Calculated properties

Li2MgTiO4 [I-4] was studied in r²SCAN, where its formation energy per atom equals -2.81 eV/atom.
Within r2SCAN+D4, ScAl₂Se₃Br₂ [P-3m1] is found to have a formation energy per atom of -1.34 eV/atom.
LiYCu₂Sb₂ [P-3m1] was studied in r²SCAN, where its formation energy per atom equals -0.62 eV/atom.
Within HSE, ZnAlSbSe [R3m] is found to have a formation energy per atom of -0.56 eV/atom.
CaTl2 [P63/mmc] was studied in r2SCAN+rVV10, where its formation energy per atom equals -0.38 eV/atom.
LiRh4AlGe2 [P4/mmm] was studied in r²SCAN, where its formation energy per atom equals -0.73 eV/atom.
Within HSE, SnSiO₃ [R-3] is found to have a formation energy per atom of -2.20 eV/atom.
Within r²SCAN, Cs₂PbF₆ [Fm-3m] is found to have a formation energy per atom of -2.63 eV/atom.